First-principles data

Mg-Hf co-doped h-BN-like AlN (16.7% Mg, 16.7% Hf of cation sites), constrained to be planar, epitaxially strained to the (0001) plane of the wurtzite phase at +1% biaxial strain, single Al$_{32}$Mg$_{8}$Hf$_{8}$N$_{48}$ SQS
functional: r2SCAN+rVV10
remark: not checked against measurements
energy relative to the wurtzite film: 191.1 meV per formula unit

Ca-Hf co-doped h-BN-like AlN (8.33% Ca, 8.33% Hf of cation sites), constrained to be planar, epitaxially strained to the (0001) plane of the wurtzite phase at -3% biaxial strain, single Al$_{40}$Ca$_{4}$Hf$_{4}$N$_{48}$ SQS
functional: PBEsol
remark: not checked against measurements
energy relative to the wurtzite film: 551.7 meV per formula unit